Computed values

Formula  Case  Functional  Remark  Result
β-Si₃N₄(0001) with 6.0 × 10¹⁴ cm⁻² OH and 6.0 × 10¹⁴ cm⁻² NH  reaction O-H* + SiMe3(NMe2) → O-SiMe3* + HNMe2 (SiMe3(NMe2) = (dimethylamino)trimethylsilane), 1.50 nm² supercell  ωB97M-V//r²SCAN+rVV10  r2SCAN+rVV10 missed its lab check on barriers; a higher saddle may lie on the way; the saddle covers only part of the step; the slab has a lower form  energy barrier with respect to the adsorbed state 0.46 eV; ΔETS (vs. separated reactants) -0.43 eV
second transition state in the aqueous cleavage of the Si-O bond of SiF3-OSi(NH2)3 (a cluster model of silicon oxynitride) by acid hydrolysis with H3O⁺  3 further explicit waters, etchant at 1 mol/L, associative path; at this point: H transfer  ωB97M-V/SMD//B3LYP-D4  -  WBI(Si–O_leaving) 0.66; IAO charge on the central Si atom 2.02 e; partial charge on the leaving oxygen from intrinsic atomic orbital analysis -1.02 e
the gas-phase dissociative ionization e⁻ + SnHF → SnF + H⁺ + 2 e⁻  -  CCSD(T)//ωB97X-D3(BJ)  not checked against measurements  thermodynamic threshold (T = 0 K) 16.16 eV
gaseous TaF5(OH2)⁺  doublet, rearranged, cation of: aquapentafluorotantalum  ωB97X-D3(BJ)  -  minimum internuclear distance r_min(Ta–F) 1.816 Å; R_Ta–O 4.305 Å
amorphous In-Ga-Zn oxide (In:Ga:Zn = 2:2:1)  O atom (bonded to 2 In and 2 Ga at 1.89 to 2.47 Å), defect-free, quenched sample 4  HSE06 on r²SCAN geometries  such values missed their lab check; a learned potential made the glass  NQCC C_Q for ¹⁷O 3.16 MHz
second transition state in the aqueous cleavage of the Si-H bond of SiH(SiH3)2-H (a cluster model of silicon) by F⁻  3 further explicit waters, etchant at 1 mol/L, associative path; at this point: Si-H breaks and H transfer  B3LYP-D4/C-PCM  -  interatomic distance r(Si-H) for the bond to the departing group 2.118 Å; magnitude of the unstable-mode frequency 303 cm^-1
gaseous As(OH)2⁻  singlet, anion of: dihydroxoarsenic  ωB97X-D3(BJ)  -  Hirshfeld atomic charge of As -0.40 e; Hirshfeld charge per hydroxo ligand -0.30 e
Sc-doped wurtzite AlN with Sc on 25% of cation sites, confined to alternate (0001) planes  mechanically free, Al₃₆Sc₁₂N₄₈ cell, lowest of the unconstrained pathways found for reversing the polarization of 48 formula units  HSE06 on r²SCAN+rVV10 geometries  not checked against measurements  ferroelectric switching barrier 73.5 meV per formula unit
reaction CCC* → C2* + C* on the Si-terminated tetragonal WSi₂(112) surface  -  RPBE//rev-vdW-DF2  not checked against measurements; the surface itself rearranges  energy of reaction with all species adsorbed separately 0.94 eV
an N dangling bond (backed by two Ga and one Al) near the interface of Al2O3 on Al0.25Ga0.75N(0001)  1.1 Å into the Al0.25Ga0.75N from interface 2, the N face, (000-1), of Al0.25Ga0.75N against Al2O3, total charge +1, reaction: among the atoms of N-H + H on an anion, a step that breaks N-H and O-H and forms N-H and O-H  HISS  one path at one site in one model; not checked against measurements  reaction energy, ΔE 0.00 eV
Si(111), with one H on each top Si atom  etch step (*Si)3SiF + HF(g) + NH3(g) → (*Si)2SiF2 + *SiH + NH3(g) (HF breaking the Si-Si back bond, with NH3 as the proton's relay), 1.15 nm² cell  ωB97M-V//r²SCAN+rVV10 with a CCSD(T) cluster correction  r2SCAN+rVV10 missed its lab check on barriers; a higher saddle may lie on the way; the saddle covers only a later part of the step  reaction barrier with respect to the adsorbed reactant 1.81 eV; apparent activation barrier relative to the separated reactants 0.97 eV
TS1 (AlF₂(H₂O)-OAl(OH)₂(H₂O) + HF, Al–O cleavage, Al₂O₃ cluster model, aq.)  3 further explicit waters, etchant at 1 mol/L, a path on which the metal first binds the new group; at this point: Al-F forms and H transfer  ωB97M-V/SMD//B3LYP-D4  -  WBI(Al–O_leaving) 0.38; IAO charge on the central Al atom 1.57 e; partial charge on the leaving oxygen from intrinsic atomic orbital analysis -0.89 e; Wiberg bond order (WBO) of the forming aluminum–fluorine bond 0.10